Formula & Case & Method & Result \\
\hline
m-hafnium(IV) oxide & (Al_Hf + N_O) complex, charge state +3, total spin 1/2, O site with CN = 3 (avg. O–Hf 2.08 Å), point group ≈ C1 & HSE06 & net spin on all the Al atoms 0.01 electrons; net spin on all the Hf atoms 0.03 electrons; net spin on all the N atoms 0.57 electrons; net spin on all the O atoms 0.39 electrons \\
alpha-aluminum(III) oxide & Cuᵢ center, spin-1 center in the +3 charge state, symmetry close to S₆ & PBEsol on HSE06 geometries & net spin on all the Al atoms 0.01 electrons; net spin on all the Cu atoms 0.87 electrons; net spin on all the O atoms 1.12 electrons \\